Computed values

compound  method  remark  ΔE$_{rxn}$ (species adsorbed separately) [eV]
B2_ad → 2 B_ad on Ir(211)  optB88-vdW//rev-vdW-DF2  not checked against measurements  -1.07
dissociation of cyclo[C(CHCH$_{2}$)CHCHCHCH]* into cyclo[C(CHCH$_{2}$)CCHCHCH]* and H* on the Si-terminated IrSi(011) surface (axes b < a < c)  RPBE//rev-vdW-DF2  not checked against measurements  0.15